DFT results

Ba2TiNbO6 (space group P4/mmm) | PET-OMat-S (machine-learned potential) | shear modulus (Hill average): 95.41 GPa | Young's modulus (Hill average): 239.1 GPa | elastic constant C11: 292.9 GPa | elastic constant C12: 96.66 GPa | elastic constant C13: 96.81 GPa | elastic constant C33: 287.4 GPa
LaGe2NbO6 (space group Amm2) | SevenNet-0+D3(BJ) (machine-learned potential) (remark: without LO-TO splitting) | highest zone-center phonon frequency: 789 cm⁻¹